Computed values

1. V_N defect in the interface region of SiO$_2$ on GaN(1$\bar{1}$00), 0.5 Å deep in GaN from interface 1, site coordinated by 3 Ga and 1 Si: HSE06 (remark: one site in one model) net spin moment (charge state +1) 0.00 μB, shortest distance across the vacancy, Ga-Ga (charge state +1) 2.64 Å